First-principles data

* amorphous-phase InGaZnO4, O atom (bonded to 2 In, 1 Ga and 1 Zn; 2.71 Å from the defect) at an O vacancy holding one H (charge -1; as H on metal; the missing O was bonded to 1 In, 1 Ga and 2 Zn; nearest metals Zn at 1.9 Å, Zn at 2.1 Å, In at 2.7 Å, Ga at 2.7 Å and Zn at 3.1 Å): LAK on r2SCAN geometries (remark: such values missed their lab check; a learned potential made the glass; metals trap two of the electrons, and in HSE06 such forms are almost never as stable as charge +1) quadrupole coupling C_Q of ¹⁷O -1.10 MHz
* amorphous In-Ga-Zn-O (In:Ga:Zn = 1:2:1), O atom (bonded to 1 In, 1 Ga and 1 Zn; 2.84 Å from the defect) at an O vacancy (charge +2; the missing O was bonded to 3 Ga; nearest metals Ga at 2.5 Å, Ga at 2.6 Å, Ga at 2.8 Å, Zn at 3.5 Å and Ga at 3.6 Å): r2SCAN meta-GGA (remark: such values missed their lab check; a learned potential made the glass; includes a lasting rearrangement of the glass) quadrupole coupling C_Q of ¹⁷O -4.54 MHz, field-gradient asymmetry η 0.74
* amorphous In-Ga-Zn-O (In:Ga:Zn = 5:1:6), O atom (of a hydroxyl; neighbours In at 2.13 Å (which has 5 O), In at 2.21 Å (5 O), In at 2.47 Å (6 O); H at 1.006 Å; 1.01 Å from the defect) at an O vacancy holding two H (charge +2; as one H on metal and a hydroxyl; the missing O was bonded to 3 In; nearest metals In at 2.0 Å, In at 2.3 Å, In at 2.6 Å, In at 2.9 Å and In at 3.3 Å): HSE06 on r2SCAN geometries (remark: such values missed their lab check; a learned potential made the glass; the sign means little, as η is near 1) quadrupole coupling C_Q of ¹⁷O -3.77 MHz, field-gradient asymmetry η 1
* amorphous In-Ga-O with In:Ga = 2:1, O atom (bonded to 1 In and 2 Ga at 1.85 to 2.21 Å), quenched sample no. 1, free of defects: r2SCAN with semicore states (remark: such values missed their lab check; a learned potential made the glass) quadrupole coupling C_Q of ¹⁷O 5.56 MHz